First-principles data

AgAlSiTe₄ (I4̄); r2SCAN; V/N 31.1 Å3/atom
Cu₂Te (C2/m), neutral Cu monovacancy (VCu) (11-fold site), Te-rich case, periodic cell with 24 atoms; PET-MAD-S 1.6 (machine-learned potential) (remark: doubtful: it includes the strain energy of another functional's geometry); formation enthalpy 0.06 eV
Mg5Ni (P-62m), Co substituting for Ni, 1 in 6; PBEsol+SOC; density of states within about 0.4 eV of the Fermi energy 0.506 states/eV per atom; largest on-site spin moment 0.954 μ_B; magnitude of the largest atomic orbital magnetic moment 0.129 μ_B
CaHfNi₂ (P4/mmm); HSE12s; density of states within about 0.4 eV of the Fermi energy 0.469 states/eV per atom